LAK on r2SCAN geometries run on amorphous In-Zn oxide (In:Zn = 1:3), O atom (bonded to 2 In and 2 Zn; 3.82 Å from the defect) at an O vacancy (charge +2; the missing O was bonded to 1 In and 3 Zn; nearest metals Zn at 2.3 Å, In at 2.3 Å, Zn at 2.6 Å, Zn at 2.7 Å and Zn at 2.7 Å) (remark: such values missed their lab check; a learned potential made the glass; the sign means little, as η is near 1) finished: nuclear quadrupole coupling constant C_Q of ¹⁷O = -1.16 MHz
r2SCAN meta-GGA run on amorphous In-Ga-Zn-O (In:Ga:Zn = 4:1:1), O atom (bonded to 4 In; 3.25 Å from the defect) at an O vacancy holding two H (charge 0; as two H on metals; the missing O was bonded to 3 In; nearest metals In at 2.1 Å, In at 2.2 Å, In at 2.2 Å, In at 3.0 Å and In at 3.4 Å) (remark: such values missed their lab check; a learned potential made the glass) finished: nuclear quadrupole coupling constant C_Q of ¹⁷O = -3.15 MHz, asymmetry parameter η of the electric field gradient tensor = 0.71
r2SCAN meta-GGA run on amorphous In-Ga-Zn-O (In:Ga:Zn = 2:3:1), O atom (bonded to 2 In and 2 Ga; 3.11 Å from the defect) at an O vacancy (charge 0; the missing O was bonded to 2 Ga and 1 Zn; nearest metals Ga at 1.6 Å, Ga at 1.7 Å, Zn at 2.7 Å, Ga at 3.4 Å and Zn at 3.5 Å) (remark: such values missed their lab check; a learned potential made the glass) finished: nuclear quadrupole coupling constant C_Q of ¹⁷O = 3.71 MHz, asymmetry parameter η of the electric field gradient tensor = 0.67
LAK on r2SCAN geometries run on amorphous oxide of In and Ga in the atomic ratio 2:1, O atom (bonded to 3 In and 1 Ga; 3.96 Å from the defect) at interstitial H (charge -1; as a hydroxyl; nearest metals Ga at 2.4 Å, In at 2.5 Å, In at 2.7 Å, In at 2.9 Å and In at 3.0 Å) (remark: such values missed their lab check; a learned potential made the glass; the structure isn't a minimum in HSE06; it may ionize in a larger cell; metals trap two of the electrons, and in HSE06 such forms are almost never as stable as charge +1) finished: nuclear quadrupole coupling constant C_Q of ¹⁷O = 3.50 MHz